DFT results

r²SCAN predicts that the barium aluminum phosphide BaAl₂P₂ (P2₁/c, No. 14) has a single-crystal elastic constant C46 of 4.3 GPa.
r²SCAN predicts that the rubidium plutonium vanadium oxide RbPuV₂O₈ (C2/m, No. 12) has a nearest-neighbour V–O distance of 1.61 Å, a nearest-neighbour Pu–O distance of 2.11 Å and a nearest-neighbour Rb–O distance of 2.99 Å.
r2SCAN+U predicts that Sr3V2O6 (P-1) has a ΔE to next VB (same spin) of 0.04 eV.
r2SCAN+U gives the barium yttrium molybdenum oxide Ba₃YMo₂O₉ (Cm, No. 8) an average QTAIM charge of Ba of 1.58 e, an average QTAIM charge of Y of 2.18 e, an average QTAIM charge of Mo of 2.48 e and an average QTAIM charge of O of -1.32 e.